Relaxed structures from a DFT study of the aqueous oxidation of the Si-Ge bond of SiH2(GeH3)-GeH3 (a cluster model of SiGe) by Cl2; 3 further explicit waters, one-step oxidation

They can include metastable forms and fragments. Learned potentials proposed many of the starting structures.

The reactants' complex (2 Cl, 2 Ge, 14 H, 3 O and 1 Si atoms, singlet), relaxed in B3LYP-D4 in a continuum of water:
22
pbc="F F F"
Ge 0.648 -0.371 2.832
Si -1.667 -0.167 2.275
Ge -2.034 0.105 -0.071
Cl -0.012 0.721 -3.663
Cl -0.5 2.69 -4.134
O 2.085 -0.935 -0.903
O 0.569 -1.592 -3.043
O 1.552 1.721 -0.391
H 0.823 -0.688 4.333
H 1.304 -1.512 2.027
H 1.411 0.936 2.534
H -2.249 0.992 3.007
H -2.377 -1.392 2.734
H -3.544 0.109 -0.393
H -1.445 1.44 -0.571
H -1.375 -1.044 -0.858
H 1.84 -1.414 -0.096
H 1.894 0.013 -0.698
H -0.279 -1.917 -2.699
H 1.11 -1.396 -2.231
H 1.641 1.836 0.569
H 0.606 1.865 -0.559

The products' complex (2 Cl, 2 Ge, 14 H, 3 O and 1 Si atoms, singlet), relaxed in B3LYP-D4 in a continuum of water:
22
pbc="F F F"
Ge 2.777 -0.809 -0.063
Si 1.929 1.265 0.768
Ge -0.741 0.009 -2.436
Cl -1.978 2.065 -0.441
Cl 0.134 -1.479 -3.908
O -0.893 -0.994 2.058
O -3.024 -0.543 0.861
O 0.331 1.088 1.251
H 4.311 -0.73 -0.213
H 2.448 -1.946 0.927
H 2.171 -1.166 -1.432
H 2.699 1.69 1.965
H 1.988 2.337 -0.257
H 0.312 1.113 -2.438
H -2.072 0.346 -3.105
H -0.822 -0.823 -1.16
H -1.835 -0.858 1.571
H -1.034 -0.975 3.022
H -3.183 -1.2 0.163
H -2.799 0.299 0.384
H -0.391 1.482 0.681
H -0.328 -0.171 1.801
